Simulation summary

* CdGe7P2 [No. 119]: r2SCAN+rVV10 shear modulus G 44 GPa, Young's modulus of elasticity 110 GPa
* CdAs [No. 61]: HSE06 theoretical E_g 0.63 eV
* Sn2Ti5H8 [No. 123]: PBEsol D_calc 5.41 g/cm3, Fermi-level density of states 0.70 per eV per atom
* InZn2Hf [No. 123]: r2SCAN mean atomic volume 17.7 A^3/atom
* Ga4Zn12MgLi12Ge16 [No. 217]: r2SCAN E_f -0.13 eV per atom
* LuSb3O6 [No. 148]: r2SCANh magnetic moment 0.00 μB/atom
* ordered RbCuSe0.5S0.5 [No. 187]: r2SCAN+rVV10 D_calc 4.68 g/cm3, energy above the convex hull of competing phases 39 meV atom⁻¹, atomisation energy per atom 3.40 eV per atom
* ScZr2 [P63/mmc]: r2SCAN bulk elastic modulus 76 GPa
* Hf6Sc8ZnN15 [No. 12]: PBEsol D_calc 8.45 g/cm3, energy above the convex hull of competing phases 21 meV atom⁻¹, Fermi-level density of states 0.18 per eV per atom
* Sc3B3N [No. 12]: PBEsol theoretical E_g 0.00 eV
* ordered Sn0.5Ge0.5Te [No. 160]: r2SCAN+rVV10 a-axis lattice thermal conductivity at room temperature (r2SCAN, phonon BTE) 1.72 W/(m·K), lattice contribution to the thermal conductivity along b at room temperature (Boltzmann transport, r2SCAN meta-GGA) 1.72 W/(m·K), lattice contribution to the c-axis thermal conductivity at room temperature from Boltzmann transport theory at the r2SCAN level 1.25 W/(m·K), MFP below which phonons contribute 50% of κ_lat at room temperature (r²SCAN, BTE) 11.0 nm, isotope-pure κ_ph at room temperature, averaged over directions (BTE, r2SCAN) 1.58 W/(m·K), relative weight of four-phonon processes in the scattering of heat-conducting phonons at room temperature (r2SCAN Boltzmann transport) 14.0 %
* YZr4N6 [Cmcm]: r2SCAN r²SCAN fraction of the positive part of CTE(300 K) compensated by modes with γ_i < 0 0.00 %, r2SCAN full-QHA average linear CTE at room temperature 6.9 ×10⁻⁶ K⁻¹, r2SCAN thermal pressure coefficient between 300 and 1000 K 4.91 MPa/K